{"compound": "gaseous Ag(OH)⁻", "system": "doublet, anion of: hydroxosilver", "method": "ωB97X-D3(BJ)", "zero-point energy E_ZP [eV]": 0.299}